Computed values

| compound | space group | case | functional | result |
|---|---|---|---|---|
| PdAu | R-3m | +2.25% biaxial strain in the (0001) plane | SevenNet-l3i5 (machine-learned potential) | strain energy per atom 9.877 meV atom⁻¹; mean in-plane stress (negative in compression) 4.032 GPa |
| CuS | No. 131 | - | DFT-PBEsol | density of states within about 0.2 eV of the Fermi energy 0.375 states/eV per atom; average electron speed at the Fermi level 6.494 10⁵ m/s |